DFT results

BaAg₂Al₂ (100) (P4/nmm, #129) (slab thickness = 9.2 Å) was studied in r2SCAN+SOC (remark: doubtful: it includes the strain energy of another functional's geometry), where its E_surf equals 0.79 J/m2.
AgSn₂Se₃ (010) (Immm, #71) (slab thickness = 5.7 Å) was studied in r2SCAN-L (remark: doubtful: it includes the strain energy of another functional's geometry), where its E_surf equals 0.18 J/m2.
Nb₂Pd (100) (Fmmm, #69) (slab thickness = 9.0 Å) was studied in mBEEF (remark: doubtful: it includes the strain energy of another functional's geometry), where its E_surf equals 2.30 J/m2.
Within PBEsol, In₃Al₂PSb₄ (112̄0) (R3m, #160) (slab thickness = 6.6 Å) is found to have an E_surf of 0.53 J/m2.